Computed values

Task: estimate the r2SCAN meta-GGA result for the (100) surface of HfTiNb2Ge2 (space group I4mm) (5.7 Å film).
Answer: vacuum work function 4.02 eV

Task: estimate the DFT (PBEsol) result for a (11-20) slab of IrPd<sub>5</sub> (space group P-6m2, hexagonal) (4.1 Å film).
Answer: vacuum work function 4.85 eV

Q: What does DFT (PBEsol) give for a (101) slab of V<sub>5</sub>Cr<sub>4</sub>Zn (space group P4/mmm, tetragonal) (11.4 Å film)?
A: The vacuum work function is 3.94 eV.

Task: estimate the HSE03 result for the (010) surface of Ge9C (space group Cm) (5.8 Å film).
Answer: vacuum work function 4.91 eV

Task: estimate the r2SCAN meta-GGA result for the (001) surface of NiSeS (space group P213) (14.2 Å film).
Answer: vacuum work function 4.99 eV

Task: estimate the DFT (PBEsol) result for a (110) slab of AuBi (space group Fm-3m, cubic) (18.6 Å film).
Answer: vacuum work function 4.51 eV

Q: What does MS0 give for the (100) surface of VWMoGe6 (space group Fmm2) (4.6 Å film)?
A: The vacuum work function is 4.49 eV.

Task: estimate the BLYP result for the (001) surface of La2In (space group Pnma) (19.5 Å film).
Answer: vacuum work function 2.31 eV